First-principles data

1. (100)-oriented cubic BaNbF7 surface (Pa-3): DFT (r2SCAN) surface energy 0.47 J/m2
2. (0001)-oriented rhombohedral BaMgPbAs2 surface (R-3m): r2SCAN+rVV10 surface energy 0.25 J/m2
3. Fe2Al2Ge (C2/m), (110) surface: DFT (r2SCAN) surface energy 1.47 J/m2
4. (-212)-oriented triclinic ordered Lu6Zr5Ge0.5Si0.5O21 surface (P1): DFT (r2SCAN) surface energy 1.01 J/m2
5. (10-1)-oriented monoclinic Ca2VWO6 surface (P2_1/c): r2SCAN+U surface energy 1.45 J/m2
6. Pb2Pa2O7 (Fd-3m), (331) surface: r2SCAN+rVV10 surface energy 0.89 J/m2
7. (100)-oriented tetragonal Ba4Sm2Cu5SbO14 surface (P4/mbm): DFT (r2SCAN) surface energy 1.19 J/m2
8. (113)-oriented orthorhombic IrPt7Si2 surface (Pmm2): DFT (r2SCAN) surface energy 1.68 J/m2
9. (101)-oriented monoclinic ordered MgSiAs1.5P0.5 surface (C2): DFT (r2SCAN) surface energy 0.79 J/m2
10. Mg2Hf5B8 (P-3m1), (0001) surface: DFT (r2SCAN) surface energy 0.89 J/m2
11. (010)-oriented orthorhombic NiTeSe surface (Pmn2_1): r2SCAN+D4 surface energy 0.59 J/m2
12. LuCuO2 (R-3m), (01-12) surface: DFT (r2SCAN) surface energy 0.86 J/m2
13. (010)-oriented monoclinic BaRhPdBi2 surface (P2_1/m): r2SCAN+rVV10 surface energy 0.87 J/m2
14. Li12Al13O26 (P-1), (010) surface: DFT (r2SCAN) surface energy 1.61 J/m2
15. Pt2Te3S (P-3m1), (0001) surface: r2SCAN+rVV10 surface energy 0.22 J/m2
16. (110)-oriented orthorhombic ordered HgSe0.25S0.75 surface (Pmn2_1): r2SCAN+rVV10 (remark: perhaps lowered by a distortion) surface energy 0.29 J/m2
17. (01-12)-oriented rhombohedral In4SnS8 surface (R3m): r2SCAN+rVV10 surface energy 0.36 J/m2
18. (001)-oriented monoclinic Mg4Sc5In3S16 surface (P2): r2SCAN+rVV10 (remark: may be polar) surface energy 0.88 J/m2
19. (0001)-oriented trigonal CuTe surface (P3m1): r2SCAN+D4 surface energy 0.23 J/m2
20. (20-1)-oriented monoclinic Cu2ZnSnTeSe3 surface (Cm): r2SCAN+rVV10 surface energy 0.54 J/m2
21. MnVW4Se12 (P-6), (11-25) surface: r2SCAN+rVV10 (remark: may be polar) surface energy 0.90 J/m2
22. (301)-oriented orthorhombic ordered Ba0.5Sr0.5I2 surface (P2_12_12_1): r2SCAN+rVV10 (remark: perhaps lowered by a distortion) surface energy 0.31 J/m2
23. (102)-oriented tetragonal Ru2Nb3O10 surface (P4_2/mnm): DFT (r2SCAN) surface energy 1.44 J/m2
24. (0001)-oriented hexagonal NaNbO2 surface (P6_3/mmc): DFT (r2SCAN) (remark: may be polar) surface energy 1.92 J/m2
25. Hf2TaW3 (P-3m1), (20-21) surface: DFT (r2SCAN) surface energy 2.61 J/m2
26. (0001)-oriented trigonal Ta2MoO6 surface (P-31m): r2SCAN+U+rVV10 (remark: may be polar) surface energy 1.19 J/m2
27. (230)-oriented monoclinic BeGaAlSiN4 surface (Pc): DFT (r2SCAN) (remark: may be polar) surface energy 2.19 J/m2
28. (10-12)-oriented hexagonal Hf5As4 surface (P6_3/mcm): DFT (r2SCAN) surface energy 1.15 J/m2
29. (010)-oriented orthorhombic K3WS4 surface (Pnma): DFT (r2SCAN) surface energy 0.24 J/m2
30. Pd2Hg2Al (Cmmm), (010) surface: DFT (r2SCAN) surface energy 0.64 J/m2
31. (101)-oriented orthorhombic BiNbO4 surface (Pnna): DFT (r2SCAN) surface energy 0.71 J/m2
32. Re7Os (Fm-3m), (111) surface: DFT (r2SCAN) surface energy 2.60 J/m2